| compound | case | method | remark | E_act vs. separately adsorbed reactants [eV] |
|---|---|---|---|---|
| the reaction Ru(EtCp)(dmpd)* + O* → Ru(dmpd)* + cyclo[C(CH2CH3)(O)CHCHCHCH]* on Ru(0001) precovered with 7.5 O per nm² | 1.59 nm² cell, dmpd: 2,4-dimethylpentadienyl | rev-vdW-DF2 | this method missed its lab check on clean surfaces' barriers; the path may rise further; only an estimate, as no saddle converged | 2.52 |
| conversion of adsorbed CH₃CH and adsorbed oxygen into adsorbed CH₃C and adsorbed OH on Rh(211) | - | rev-vdW-DF2 | this method missed its lab check | 1.20 |
| elementary step *AlI + *H → *Al + *HI over Mo(111) | - | rev-vdW-DF2 | this method missed its lab check; only an estimate, as no saddle converged | 2.11 |
| the reaction Ir(acac)* + O* → Ir* + CH3C(O)2CHC(CH3)O* on Ir(211) | acac: acetylacetonate | r2SCAN+rVV10//rev-vdW-DF2 | the same calculation in rev-vdW-DF2 missed its lab check; the barrier may be too low, as DFT didn't follow the whole path; only an estimate, as no saddle converged | 1.74 |